{"compound": "Si(100)-(2×1), with one F on each dimer atom", "system": "etch step (*Si)2(*SiF)CF + F2(g) → (*Si)2CF2 + *SiF2 (F2 breaking the C-Si dimer bond; C in place of the reacting Si atom), 1.18 nm² cell", "method": "r2SCAN+rVV10", "change in outward dipole moment per cell after the reaction step and removal of any gaseous product, relative to the surface before the step [e Å]": -0.02}